First-principles data

Formula, Symmetry, System, Functional, Remark, Result
YPd2Al, P63/mmc, "Cd substituting for Al, 1 in 8", r²SCAN, -, length of lattice vector a 4.375 Å; lattice parameter c 9.112 Å; mean dopant–neighbour distance over the 6 closest atoms 2.723 Å; atomic volume change ΔΩ/Ω0 0.853 %
Cd₄SSe₂Te, I4̄2m, "(1 0 0) surface, 12.2 Å film", HSE06, doubtful: the cell's symmetry or starting geometry may have kept it from a lower structure, theoretical smallest direct gap 1.157 eV
SrMgZnGe₂, I4̄m2, "(1 0 0) surface, 8.8 Å film", AM05, doubtful, work function Φ 2.69 eV
Si₂PN, P2/m, -, MS-B86bl, -, 50th-percentile optical transition energy 4.590 eV
Ni₅GeAs₂, Immm, "(0 0 1) surface, 16.8 Å film", HISS, -, N(E) within ~0.2 eV of EF 0.311 states/eV per atom
RuB2, Pmmn, -, vdW-DF-C09, -, N(E) within ~0.4 eV of EF 0.254 states/eV per atom
Fe2Co2Pd, -, "(101) film, about 11 Å thick (on the ordered crystal's own axes), with Pt for the outermost Co", r²SCAN, "doubtful: the cells may differ in a second way, such as a distortion that only some of them made, so their differences needn't come from the stated change", N(E) within ~0.2 eV of EF 0.563 states/eV per atom; spin polarization near the Fermi level -55.92 %
PtSn₄, P4/nbm, "(0 0 1) surface, 11.2 Å film", PBEsol, -, surface energy per unit area 0.48 J/m2
NaNiAsO₄, R3̄, "Sn on the As site, 1 in 6", HSE06, -, theoretical width of the largest electronic gap close to EF 1.854 eV; theoretical ε(lowest unoccupied) − ε(highest occupied) 1.854 eV; total spin magnetic moment of the cell 11 Bohr magnetons; largest single-site spin moment (m_max) 1.744 Bohr magnetons
Ba₂AuTe₂F₂, P4̄m2, "Sb on the Te site, 1 in 8", HSE06, -, N(E) within ~0.4 eV of EF 0.329 states/eV per atom
VMo, Fd3̄m, "(1 1 0) surface, 17.2 Å film", LDA, -, work function Φ 4.89 eV
SrMgZn₂Ge₂, P3̄m1, "(112̄0) surface, 10.7 Å film", LDA, -, work function Φ 3.53 eV
SrLaPt₂P₂, P3̄m1, "(112̄0) surface, 8.3 Å film", MS-B86bl, doubtful: it includes the strain energy of another functional's geometry, surface energy per unit area 1.10 J/m2
LaScNi2Sn2, P-3m1, "(10-10) surface, 3.8 Å film", HSE06, doubtful: it includes the strain energy of another functional's geometry, surface energy per unit area 1.56 J/m2
Mg5Y, -, "(101) film, about 13 Å thick ({301} on the underlying tetragonal axes), with Ca for the outermost Mg", r²SCAN, -, N(E) within ~0.2 eV of EF 0.777 states/eV per atom
IrAlF₆, R3̄, -, PET-MAD-S 1.6 (machine-learned potential), -, C44 75.12 GPa; ν_VRH 0.169; longitudinal acoustic velocity (polycrystalline average) 4.235 km/s; vt (polycrystal) 2.673 km/s; Debye temperature (elastic) 390.6 K